Computed values

Formula  Space group  Case  Theory  Result
Mg4ZrTi5O16  P1, no. 1  no spin  r²SCANh  volume 11.2 Å³ per atom
Fe8PdGa7Te8O48  C2  -  DFT (r2SCAN)  bulk modulus 185 GPa